Simulation summary

compound  symmetry  case  theory  result  measured
BaMnP<sub>2</sub>Se<sub>8</sub>(11-20) surface  P-3  9.1 Å film  HSE06  magnetic moment per atom 0.2 μB per atom  -
cubic Ge<sub>2</sub>In<sub>2</sub>O<sub>7</sub>  -  Si atom occupying an In lattice site (SiIn), 1 in 8  HSE06  calculated widest band gap in the vicinity of the Fermi level 2.773 eV; calculated E<sub>gap</sub> (HOMO-LUMO) 0.000 eV  undoped Ge2In2O7 (C2/m): band gap = 4.43 eV
Ag<sub>3</sub>Al<sub>3</sub>Cu<sub>2</sub>  P3m1  neutral antisite Al on the Cu sublattice (AlCu) (next to 3 Al and 9 Cu), 32-atom cell, from the pure elements  r2SCAN+D3(BJ)  formation enthalpy -0.2 eV  -
InAl4PAs4  R3m  Se substituting for As (site 3 of 4), 1 in 16  r²SCAN  unit cell dimension a 4.048 Å; unit-cell edge length c 49.51 Å; average distance from the impurity site to the 4 nearest atoms 2.560 Å; change in average atomic volume -0.052 %  -